[WC] tetragonal LuFe2Si2 in I4/mmm: frequency of the lowest Γ-point optical mode (negative values denote imaginary frequencies) = 119.3 cm^-1
[PET-OMat-S (machine-learned potential)] Hf2ScN in P63/mmc: frequency of the lowest Γ-point optical mode (negative values denote imaginary frequencies) = 32.52 cm^-1